isotropic Eliashberg theory in PBEsol predicts that CsCl-type CdY has a superconducting temperature by isotropic Eliashberg theory of 0.2 K. isotropic Eliashberg theory in r²SCAN gives AgN4Sr8 (R-3m, No. 166) a superconducting temperature by isotropic Eliashberg theory of 0.0 K. isotropic Eliashberg theory in r²SCAN predicts that LaRhGa4 (Cmcm) has a superconducting temperature by isotropic Eliashberg theory of 0.4 K. isotropic Eliashberg theory in r²SCAN predicts that Rh3In (P63/mmc) has a superconducting temperature by isotropic Eliashberg theory of 0.0 K. isotropic Eliashberg theory in r²SCAN gives Ti6C2N (P42/mnm) a superconducting temperature by isotropic Eliashberg theory of 0.3 K. isotropic Eliashberg theory in PBEsol gives HfS4Sc2 (Cmmm, No. 65) a superconducting temperature by isotropic Eliashberg theory of 1.6 K. isotropic Eliashberg theory in r²SCAN predicts that ErTl (Pm-3m) has a superconducting temperature by isotropic Eliashberg theory of 0.2 K. Eliashberg theory (on r²SCAN's linear response, with PBEsol's spin-orbit correction) predicts that SSb4Y5 (R-3m, No. 166) (spin-orbit: if heavy) has a superconducting temperature by isotropic Eliashberg theory of 0.0 K, a superconducting temperature by anisotropic Eliashberg theory in r2SCAN, with any correction for spin-orbit coupling of 0.0 K, an electron-phonon coupling λ of 0.26, a logarithmic mean energy of the phonons that couple in r2SCAN, with any correction for spin-orbit coupling of 15.2 meV, a Sommerfeld coefficient γ in r2SCAN, with any correction for spin-orbit coupling of 6.35 mJ/(mol K²) and a product of λ and the phonons' mean square energy in r2SCAN, with any correction for spin-orbit coupling of 77 meV².